Compound, System, Functional, Remark, Result
Mo_Ti substitutional defect in amorphous Ti35Al15N50, mean over sites, RPBE on r2SCAN geometries, not checked against measurements; a learned potential made the glass; some hops differ from the host atom's; sites were chosen for an easy hop of the host's atom, binding energy to a neighbouring Ti vacancy (positive if they attract) -0.04 eV
W_Ti substitutional defect in amorphous Ti35Al15N50, mean over sites, PBEsol on r2SCAN geometries, not checked against measurements; a learned potential made the glass; some hops differ from the host atom's; sites were chosen for an easy hop of the host's atom, binding energy to a neighbouring Ti vacancy (positive if they attract) 0.06 eV; activation energy of the vacancy hop relative to Ti's own (barrier difference less binding) 0.14 eV
Zn on Ti's site in amorphous TiB2, mean over sites, PBEsol on r2SCAN geometries, not checked against measurements; a learned potential made the glass; some hops differ from the host atom's; sites were chosen for an easy hop of the host's atom, binding energy to a neighbouring Ti vacancy (positive if they attract) 0.09 eV; activation energy of the vacancy hop relative to Ti's own (barrier difference less binding) -1.21 eV
Zr on Ti's site in amorphous TiB2, mean over sites, PBEsol on r2SCAN geometries, not checked against measurements; a learned potential made the glass; sites were chosen for an easy hop of the host's atom, binding energy to a neighbouring Ti vacancy (positive if they attract) 0.15 eV; barrier to hop into a neighbouring Ti vacancy 1.61 eV; activation energy of the vacancy hop relative to Ti's own (barrier difference less binding) -0.28 eV